Simulation summary

compound & case & functional & remark & result \\
\hline
bare W(110) & one impact of a neutral 75 eV Ar atom, incident along the normal, aimed at a point 0.1 Å from the highest W atom, on a line that passes 0.10 Å from W at the top and 1.48 Å from W 2.1 Å below the top, slab at 0 K & r²SCAN molecular dynamics & not checked against measurements; a longer run might end differently; one trajectory, not a mean & broken-bond count in the slab among the atoms that remain, after relaxation 13; number of new bonds in the slab between the atoms that remain, after relaxing 4 \\
bare monoclinic HfO2(-111) slab & one impact of a neutral 25 eV O atom, along the normal, aimed 0.1 Å from the highest Hf atom, closest distance of the line 1.69 Å to O at the top and 0.10 Å to Hf 0.9 Å below the top, with the slab at 0 K & r²SCAN molecular dynamics & not checked against measurements; one trajectory, not a mean & number of broken bonds remaining in the slab 0.00 \\
initially bare Si(100), with buckled dimers (p(2×2)), after adding 13.5 F per nm² & one impact of a neutral 25 eV Ne atom, incident along the normal, aimed at a point 0.1 Å from the highest Si atom, on a line that passes 1.30 Å from F 0.8 Å above the top and 1.50 Å from F 0.6 Å above the top, slab at 0 K & r²SCAN molecular dynamics & not checked against measurements; one trajectory, not a mean & broken-bond count in the slab among the atoms that remain, after relaxation 3; number of new bonds in the slab between the atoms that remain, after relaxing 2 \\
amorphous SiO2 with 1.4 free OH per nm² & one impact of a neutral 5 eV O atom, incident along the normal, aimed at a point 0.1 Å from the highest Si atom, on a line that passes 1.28 Å from O at the top and 1.96 Å from H 0.1 Å above the top, slab at 0 K & r²SCAN molecular dynamics & not checked against measurements; one trajectory, not a mean; a learned potential made the glass & number of broken bonds remaining in the slab 0.00 \\
Si0.5Ge0.5(100)-(2×1), with one Cl on each dimer atom & one impact of a neutral 5 eV H atom, incident along the normal, on a line that passes 0.53 Å from Cl 2.0 Å above the top and 1.22 Å from Ge at the top, slab at 0 K & r²SCAN molecular dynamics & not checked against measurements; one trajectory, not a mean & number of broken bonds remaining in the slab 0.00 \\
amorphous Al2O3 bearing F, in a rearranged configuration & one impact of a neutral 35 eV Ar atom, impact along the surface normal, aimed at 0.1 Å from the centre of the broadest gap between the top-lying atoms, b = 0.39 Å relative to Al 1.4 Å below the top and b = 1.55 Å relative to O 0.9 Å below the top, slab at 0 K & r²SCAN molecular dynamics & not checked against measurements; one trajectory, not a mean; a learned potential made the glass & broken-bond count in the slab among the atoms that remain, after relaxation 7; number of new bonds in the slab between the atoms that remain, after relaxing 7 \\
bare MgO(100) & one impact of a neutral 50 eV Ar atom, incident along the normal, aimed at a point 0.1 Å from the highest atom, which is O, on a line that passes 0.09 Å from O at the top and 0.10 Å from Mg 2.1 Å below the top, slab at 0 K & PBEsol molecular dynamics & not checked against measurements; one trajectory, not a mean & broken-bond count in the slab among the atoms that remain, after relaxation 10; number of new bonds in the slab between the atoms that remain, after relaxing 10 \\
initially bare TiN(100), after 11.2 exchanges per nm² of N for 2 O & one impact of a neutral 25 eV Ar atom, incident along the normal, aimed at a point 0.1 Å from the highest Ti atom, on a line that passes 0.10 Å from Ti at the top and 1.69 Å from O 0.4 Å above the top, slab at 0 K & r²SCAN molecular dynamics & not checked against measurements; one trajectory, not a mean & number of broken bonds remaining in the slab 0.00 \\